First-principles data

crystal & symmetry & method & remark & formation energy per atom [eV/atom] \\
\hline
rhombohedral Zn6Ru2Cd3Ca & R3m & vdW-DF-cx & doubtful: it includes the strain energy of another functional's geometry & -0.11 \\